Simulation summary

## in-plane diffusion of B in the Σ3 (112)/[1-10] symmetric tilt GB of BCC Mo
RPBE results
remark: the same calculation in r2SCAN missed its lab check
segregation energy from the energetically most favorable site in bulk molybdenum (negative if exothermic): -1.21 eV